Calculated properties

## Rh2InSi (space group Pmmn)
r2SCAN meta-GGA results
free-carrier plasma energy without interband screening: 4.70 eV
lowest principal unscreened plasma frequency: 3.59 eV
lowest bulk plasmon energy: 17.76 eV
plasmonic figure of merit −ε′/ε″ at 633 nm: 0.07
solar-weighted absorptance of an optically thick sample: 43 %
daylight transmission at 10 nm thickness: 33 %

## EuCrAmSnO6 (space group F-43m)
r2SCAN+U results
free-carrier plasma energy without interband screening: 0.81 eV
lowest bulk plasmon energy: 0.72 eV
spectral width of the transmission window above the plasmon: 2.68 eV
solar-weighted absorptance of an optically thick sample: 86 %
daylight transmission at 10 nm thickness: 93 %
avg. Im ε_inter for λ from 800 to 2500 nm: 0.67

## tetragonal LaEuRu4Si4 (space group P4/mmm)
r2SCAN meta-GGA results
free-carrier plasma energy without interband screening: 3.59 eV
lowest principal unscreened plasma frequency: 3.19 eV
lowest bulk plasmon energy: 16.13 eV
solar-weighted absorptance of an optically thick sample: 50 %
daylight transmission at 10 nm thickness: 29 %
spectral width of the hyperbolic regime: 0.00 eV

## monoclinic Ca3Cu2Ge4 (space group C2/m)
r2SCAN meta-GGA results
free-carrier plasma energy without interband screening: 3.50 eV
lowest principal unscreened plasma frequency: 2.17 eV
lowest bulk plasmon energy: 14.19 eV
solar-weighted absorptance of an optically thick sample: 53 %
daylight transmission at 10 nm thickness: 33 %
spectral width of the hyperbolic regime: 0.00 eV

## tetragonal CaHfPd2 (space group P4/mmm)
r2SCAN meta-GGA results
free-carrier plasma energy without interband screening: 4.91 eV
lowest principal unscreened plasma frequency: 4.36 eV
lowest bulk plasmon energy: 11.31 eV
plasmonic figure of merit −ε′/ε″ at 633 nm: 0.71
solar-weighted absorptance of an optically thick sample: 39 %
daylight transmission at 10 nm thickness: 47 %

## cubic La4PtIn12 (space group Im-3m)
r2SCAN meta-GGA results
free-carrier plasma energy without interband screening: 3.20 eV
lowest bulk plasmon energy: 11.81 eV
plasmonic figure of merit −ε′/ε″ at 633 nm: 0.55
solar-weighted absorptance of an optically thick sample: 33 %
daylight transmission at 10 nm thickness: 21 %
avg. Im ε_inter for λ from 800 to 2500 nm: 52

## Ir2Pt (space group Immm)
r2SCAN meta-GGA results
free-carrier plasma energy without interband screening: 8.07 eV
lowest principal unscreened plasma frequency: 7.72 eV
plasmonic figure of merit −ε′/ε″ at 633 nm: 0.70
solar-weighted absorptance of an optically thick sample: 20 %
daylight transmission at 10 nm thickness: 10 %
spectral width of the hyperbolic regime: 0.00 eV

## tetragonal Nb4NiGa (space group P4/mcc)
r2SCAN meta-GGA results
free-carrier plasma energy without interband screening: 2.48 eV
lowest principal unscreened plasma frequency: 2.25 eV
lowest bulk plasmon energy: 18.77 eV
plasmonic figure of merit −ε′/ε″ at 633 nm: 0.08
solar-weighted absorptance of an optically thick sample: 39 %
daylight transmission at 10 nm thickness: 18 %